DFT results

Within HISS+SOC, rhombohedral Zr3C2 (space group R-3m, rhombohedral) (lattice parameters set to Ta3C2 values) is found to have a DOS within ~0.2 eV of E_F of 0.260 states/eV per atom.

MgAu2Sn (space group Pm) was studied in HSE06, where its DOS within ~0.2 eV of E_F equals 0.281 states/eV per atom and its mean Fermi speed equals 9.850 10⁵ m/s.

HfZrAsP (space group P-6m2) was studied in rSCAN, where its DOS within ~0.2 eV of E_F equals 0.259 states/eV per atom.

Sc3CoAl3Ge2 (space group P-62m) was studied in r²SCAN, where its DOS within ~0.2 eV of E_F equals 0.314 states/eV per atom.

trigonal Hf2SnSe4Te2 (space group P3m1, trigonal) was studied in HSE06+D3(BJ), where its DOS within ~0.2 eV of E_F equals 0.084 states/eV per atom.

Within BEEF-vdW, trigonal YScCTe (space group P-3m1, trigonal) (lattice parameters set to YScCSe values) is found to have a DOS within ~0.2 eV of E_F of 0.173 states/eV per atom.

Within WC, Mo4InC2As (space group P-6m2) is found to have a DOS within ~0.2 eV of E_F of 0.601 states/eV per atom.

LaPtIrGe2 (space group I-4m2) was studied in LAK, where its DOS within ~0.2 eV of E_F equals 0.774 states/eV per atom.